Computed values

crystal	symmetry	method	Debye temperature (elastic) [K]
PtAgCu2	I4/mmm	PBEsol	283.9
NaBeP	P-6m2	PBEsol	529.8
ordered Sc0.5In0.5N	C2/m	PBEsol	606.5
Li2CdSiSe2Te2	Fmm2	PBEsol	186.0
NiPtPb2	P-3m1	HSE06	206.6
Bi2ScAlO6	R-3	PBEsol	447.0
Pb2GeSn	Pmm2	PBEsol	141.2
CaLaPd6Au4	Immm	PBEsol	269.3
ordered GaP0.2As0.4Sb0.4	Imm2	PET-OMat-S (machine-learned potential)	292.7
B2PSb	R3m	r2SCAN	646.5
Hg3SSe2	Cc	PBEsol	151.2
Ba2AlO3Cl	P4/nmm	PBEsol	343.8